First-principles data

| crystal | space group | system | method | remark | result |
|---|---|---|---|---|---|
| RbInP | C2/m | (010) facet, d_slab = 4.2 Å | r²SCAN+rVV10+SOC | - | surface energy γ 0.57 J m-2 |
| Ti2Ni3Si4 | Cmce | (110) surface, 9.4 Å film | BEEF-vdW | - | electronic DOS in a window of about ±0.2 eV centered on the Fermi energy 0.474 states/eV per atom |
| SnGe3Si6 | Imm2 | neutral Si vacancy (site 6 of 6), 30-atom cell | HSE06 | doubtful: a label or description may not fit the structure that was computed | calculated HOMO-LUMO gap 0.000 eV |
| LaIrPdGa2 | P4/nmm | (100) surface, 8.5 Å film | r²SCAN | - | avg. NN distance rNN 2.598 angstrom; film thickness measured between the outermost atomic centers 6.829 angstrom; minimum distance between any two atoms 2.447 angstrom |